Computed values

triclinic Mo₄U₂Rb₆O₂₁ in P-1 by r2SCAN shifted to the HSE06 gap + spin-orbit coupling → threshold energy for direct absorption of 1 per micrometer 3.75 eV, calculated optical absorption onset relative to E_g 0.03 eV, threshold energy for direct absorption of 10 per micrometer 4.82 eV, α at 589 nm (direct transitions only) 0.00 per μm, ideal PCE at 0.5 μm absorber thickness (direct transitions only) 0.4 %
trigonal CeRb₂Cs₃F₉ in P-3m1 by r2SCAN shifted to the HSE06 gap → threshold energy for direct absorption of 1 per micrometer 4.44 eV, calculated optical absorption onset relative to E_g 0.63 eV, threshold energy for direct absorption of 10 per micrometer 6.11 eV, α at 589 nm (direct transitions only) 0.00 per μm, ideal PCE at 0.5 μm absorber thickness (direct transitions only) 0.0 %
monoclinic C₇H₅ClN₄O in P2₁/c by r2SCAN+rVV10 shifted to the HSE06 gap → threshold energy for direct absorption of 1 per micrometer 4.68 eV, calculated optical absorption onset relative to E_g 0.05 eV, threshold energy for direct absorption of 10 per micrometer 4.69 eV, α at 589 nm (direct transitions only) 0.00 per μm, ideal PCE at 0.5 μm absorber thickness (direct transitions only) 0.0 %
NaSr2ReN4 in P21/m by r2SCAN shifted to the HSE06 gap → threshold energy for direct absorption of 1 per micrometer 3.61 eV, calculated optical absorption onset relative to E_g 0.43 eV, threshold energy for direct absorption of 10 per micrometer 4.05 eV, α at 589 nm (direct transitions only) 0.00 per μm, ideal PCE at 0.5 μm absorber thickness (direct transitions only) 0.9 %